1. In5Al (C2/m): DFT (PBEsol) formation energy per atom 0.07 eV per atom
2. PbKCsF6 (P312): DFT (PBEsol) formation energy per atom -2.42 eV per atom
3. ordered Na2Se0.75S0.25 (Pm-3m): TPSS formation energy per atom -1.13 eV per atom
4. Cu2Rh (P-3m1): r2SCAN meta-GGA formation energy per atom 0.04 eV per atom
5. Zn6CdPbSe8 (P-42m): r2SCAN meta-GGA formation energy per atom -0.72 eV per atom
6. ZrSr6Se8 (Fm-3m): PET-OMAD-S (machine-learned potential) formation energy per atom -1.92 eV per atom
7. YPd2Sn (Fm-3m): r²SCAN+rVV10 formation energy per atom -0.92 eV per atom
8. Li4Cs2Br5Cl (I-42m): DFT-LDA formation energy per atom -1.91 eV per atom
9. In4N3P (P3m1): PET-OMat-S (machine-learned potential) formation energy per atom 0.08 eV per atom
10. CdZn2S3 (Cc): DFT (PBEsol) formation energy per atom -0.76 eV per atom
11. In4PN2Sb (P-4m2): DFT (PBEsol) formation energy per atom 0.16 eV per atom
12. lanthanum yttriate (P21/m): DFT-LDA formation energy per atom -3.80 eV per atom
13. N2S3O2 (C2/c): r²SCAN+D3(BJ) formation energy per atom -0.20 eV per atom
14. La2TeSeH2 (P-6m2): DFT (PBEsol) formation energy per atom -1.43 eV per atom
15. ordered Si0.75Ge0.25S2 (P1): DFT-LDA (remark: doubtful: it includes the strain energy of another functional's geometry) formation energy per atom -0.65 eV per atom
16. Rb2SF4Cl2 (I4/m): DFT (PBEsol) formation energy per atom -1.81 eV per atom
17. Mg2Ni3Si (R-3m): HSE06 hybrid DFT (remark: doubtful: it includes the strain energy of another functional's geometry) formation energy per atom -0.48 eV per atom
18. Nb5Mo (Cmmm): RPA@r²SCAN formation energy per atom -0.04 eV per atom
19. Cd3Te2Cl2 (I213): mBEEF formation energy per atom -0.80 eV per atom
20. Ga4PNSb2 (Amm2): r2SCAN meta-GGA formation energy per atom -0.05 eV per atom
21. ScHBrI (P63mc): r²SCAN+rVV10 formation energy per atom -1.51 eV per atom
22. CuYGe (P63mc): BEEF-vdW formation energy per atom -0.68 eV per atom
23. PbGe4SSe4 (R3m): vdW-DF3-opt1 (remark: doubtful: it includes the strain energy of another functional's geometry) formation energy per atom -0.31 eV per atom
24. BeCd4Te5 (R3m): r2SCAN meta-GGA formation energy per atom -0.49 eV per atom